Simulation summary

ZnIn3SnN5 in P21 was studied in Meep, on r2SCAN+rVV10 with the gap of HSE06, where its wire-grid polarisation extinction ratio for 193 nm light equals 54.6 dB and its WGP transmission T (λ = 193 nm) equals 28 %.
Within r2SCAN+rVV10, AgCuCdSiTe4 in I-4 is found to have an average volume per atom of 29 Å³/atom.
Within DFT (r2SCAN), the (001) surface of NdCrOSeS in C2/m is found to have an E_surf of 0.9 J m⁻².
Within r2SCAN+rVV10, the (10-10) CsSb(SO₄)₂ surface in No. 147 is found to have an ionisation energy of 7.3 eV.
Within DFT (r2SCAN), TaRe₂Mn in No. 225 is found to have a modulus of rigidity (G) of 105 GPa and a Young modulus of 277 GPa.
Within DFT (r2SCAN), the (0001) Nd₃ON₂ surface in No. 164 is found to have a work function of 4.2 eV.
Within DFT (r2SCAN), Li₄UO₅ in No. 87 is found to have a volumetric mass density of 5.78 g cm⁻³, an E_hull (compound itself excluded from the hull) of -21 meV atom⁻¹ and an atomization energy per atom of 5.31 eV/atom.
Within r2SCAN+U, the (110) Fe₂MoO₆ surface in No. 60 is found to have an E_surf of 0.9 J m⁻².